First-principles data

compound & space group & system & theory & remark & result \\
\hline
hexagonal TaRu$_2$ & P$\bar{6}$m2, hexagonal & - & WC & - & calculated band gap 0.00 eV \\
monoclinic ordered AlP$_{0.8}$Sb$_{0.2}$ & Cm, monoclinic & - & TASK & - & calculated minimum direct energy gap 1.531 eV \\
hexagonal NaGeN & P6$_3$mc, hexagonal & - & r²SCAN & - & isotropic average of the lattice thermal conductivity tensor at 300 K 24.27 W/m·K; 300 K lattice thermal conductivity (LTC) transverse to the c axis 33.39 W/m·K; lattice thermal conductivity parallel to c (300 K) 6.037 W/m·K; directionally averaged lattice thermal conductivity at 300 K without isotope scattering 28.90 W/m·K \\
Pd2Ag2Al & I4/mmm & +1.5% shear strain between [100] and [001] & r²SCAN & - & avg. NN distance r$_{NN}$ 2.684 Å; shortest Pd–neighbor distance in the first coordination shell 2.563 Å; maximum first-shell Pd–neighbour separation r$_{max}$ 3.082 Å \\
rhombohedral Zr$_2$Mo$_3$Al & R$\bar{3}$m, rhombohedral & using the Zr$_2$V$_3$Al cell parameters & r²SCAN & - & electronic DOS in a window of about ±0.2 eV centered on the Fermi energy 0.738 states/eV per atom; ħω_p (directional average) 5.341 eV; ħω_p,ab 5.966 eV; directionally averaged resistivity–mean free path product 9.613 10⁻¹⁶ Ω m²; (ρλ)_ab 7.765 10⁻¹⁶ Ω m² \\
trigonal KYSe$_2$ & P$\bar{3}$m1, trigonal & - & r2SCAN+D3(BJ) & - & calculated band gap 2.38 eV \\
triclinic ZnScTlSSe$_3$ & P1, triclinic & - & WC & - & cell volume per atom 26.0 A^3/atom \\
Pt3Rh & Pm-3m & - & BEEF-vdW & - & cell volume per atom 15.5 A^3/atom \\
trigonal RuIr$_2$ & P$\bar{3}$m1, trigonal & - & r²SCAN & - & lattice constant a 2.703 Å; length of lattice vector c 6.628 Å; theoretical density 19.23 g cm⁻³; avg. NN distance r$_{NN}$ 2.675 Å \\
orthorhombic Ti$_5$Ge & Cmmm, orthorhombic & - & HSE06 & - & cell volume per atom 16.4 A^3/atom \\
tetragonal Sr$_2$Cr$_3$As$_2$O$_2$ & I$\bar{4}$m2, tetragonal & pressure: 12 GPa & MACE-MPA-0 (machine-learned potential) & without LO-TO splitting & highest-frequency Γ mode without LO–TO splitting 606 cm⁻¹ \\
tetragonal LaPtP & I4$_1$md, tetragonal & - & PBEsol & - & bulk modulus K 131 GPa \\